Calculated properties

crystal & space group & case & theory & remark & result & measured \\
\hline
Ba2Si3O8 & P21/c & - & r2SCAN+D4 & doubtful: it includes the strain energy of another functional's geometry & energy of formation -3.27 eV/atom & formation enthalpy -1002.5 kcal/mol (298 K) \\
(100)-oriented Bi$_{2}$Se$_{2}$Te surface & Immm & film thickness 10.6 Å & HSE12s & - & ionization energy 5.34 eV & - \\
LaYPd$_{5}$Ga$_{2}$ & P4/mmm & Pb$_\text{Ga}$ defect, 1 in every 8 substituted & HSE12 & - & density of states within about 0.4 eV of the Fermi level 0.353 states/eV per atom & - \\
(110)-oriented VMnCoSi surface & F-43m & film thickness 7.9 Å & vdW-DF & doubtful: it includes the strain energy of another functional's geometry & surface energy 2.04 J/m2 & - \\
RaB$_{2}$SnO$_{6}$ & R-3 & Va$_\text{Ra}$ (q = 0) defect, periodic cell with 40 atoms & r2SCAN+D3(BJ)-ATM & - & net spin moment of the cell 2 μB; largest spin moment on one atom 0.130 μB & - \\
(110)-oriented Mg$_{2}$ZnN$_{2}$ surface & I4/mmm & film thickness 8.8 Å & HSE06 & - & electron affinity 3.05 eV & - \\
Rh2Au3Zn4 & P-3m1 & (10-10) surface, 14.8 Å film & r2SCAN+D3(BJ)+SOC & doubtful: it includes the strain energy of another functional's geometry & surface energy 1.98 J/m2 & - \\
Sn4GeTe5 & R-3m & (11-20) surface, 6.6 Å film & HSE06 & doubtful: the cells may differ in a second way, such as a distortion that only some of them made, so their differences needn't come from the stated change & computed band gap 0.34 eV & - \\